hybrid DFT (HSE06) run on Se occupying a lattice site of Si with additional H near the interface between a film of SiO2 and its Si(001) substrate, 3.7 Å into the Si from interface 1 (remark: one site in one model; not checked against measurements) finished: defect passivation energy with chemical potentials set by H2 molecules (Fermi energy at Si midgap, negative if exothermic) = -0.40 eV
HISS run on H-decorated O vacancy near the interface of amorphous ZrO2 on amorphous Al2O3, 1.9 Å into the amorphous Al2O3 from interface 1 (remark: one site in one model; a lower structure may be missing; the passivant doesn't stay bonded at the defect; includes a wider rearrangement of the stack; not checked against measurements) finished: passivation reaction energy referenced to H2 molecules, with the Fermi level at mid-gap of amorphous ZrO2 (negative = exothermic) = -0.64 eV
HISS run on V_Si with 4 H atoms added, near the interface of HfSiO4 on Si(001), 3.1 Å into the Si from interface 1, the upper (001) face of Si against HfSiO4 (remark: one site in one model; includes a wider rearrangement of the stack; the defect moves or rebonds away from this site; not checked against measurements) finished: defect passivation energy with chemical potentials set by H2 molecules (Fermi energy at Si midgap, negative if exothermic) = -1.84 eV
DFT (r2SCAN) run on O vacancy with added 2 H near the interface of amorphous Al2O3 on ZnO(11-20), 0.5 Å into the amorphous Al2O3 from interface 1 (remark: one site in one model; a lower structure may be missing; not checked against measurements) finished: passivation energy referenced to molecular H2 (negative = exothermic, EF at mid-gap of ZnO) = -0.71 eV
hybrid DFT (HSE06) run on oxygen vacancy with added hydrogen near the interface between Si4O5N2 and (001) silicon, 0.6 Å into the amorphous Si4O5N2 from interface 1 (remark: one site in one model; not checked against measurements) finished: defect passivation energy with chemical potentials set by H2 molecules (Fermi energy at Si midgap, negative if exothermic) = -0.79 eV
hybrid DFT (HSE06) run on C on O's site with added H near the interface of amorphous Al2O3 on β-Ga2O3(-201), 0.8 Å into the β-Ga2O3 from interface 1 (remark: one site in one model; the defect moves or rebonds away from this site; the passivant doesn't stay bonded at the defect; an unsure charge correction; not checked against measurements) finished: passivation reaction energy (negative if exothermic) exchanging atoms with H2 molecules (Fermi level at mid-gap of β-Ga2O3) = -0.78 eV
DFT (r2SCAN) run on C_O accompanied by added H near the interface of an a-SiO2 layer on a-InGaZnO4 (model #2), 1.9 Å into the amorphous InGaZnO4 from interface 1 (remark: one site in one model; includes a wider rearrangement of the stack; an unsure charge correction; the passivant doesn't stay bonded at the defect; its depth differs with its charge; not checked against measurements) finished: passivation reaction energy referenced to H2 molecules, with the Fermi level at mid-gap of amorphous InGaZnO4 (negative = exothermic) = -1.48 eV
DFT (r2SCAN) run on O dangling bond (backed by one Ge) with added H near the interface of GeO2 on Ge(110), 1.6 Å into the amorphous GeO2 from interface 1 (remark: one site in one model; the defect moves or rebonds away from this site; its rebonding leaves an atom further out short of a bond; a lower structure may be missing; not checked against measurements) finished: defect passivation energy with chemical potentials set by H2 molecules (Fermi energy at Ge midgap, negative if exothermic) = -1.34 eV
HISS run on Si vacancy with added 4 H near the interface of pseudomorphic Si0.75Ge0.25 on Si(001), 3.4 Å into the Si from interface 1 (remark: one site in one model; a nearby site is lower; a lower state of another sort isn't counted; not checked against measurements) finished: passivation energy referenced to molecular H2 (negative = exothermic, EF at mid-gap of Si0.75Ge0.25) = -3.93 eV